Simulation summary

Formula  Symmetry  Case  Functional  Result
W-Pd-Au compound WPd4Au  No. 47  (110) surface plane, 9.1-Å-thick slab  hybrid DFT (HSE06)  work function 4.91 eV
La2Ti2O7  C2/m  (110) surface, 11.6 Å film  DFT (PBEsol)  ionization energy 6.11 eV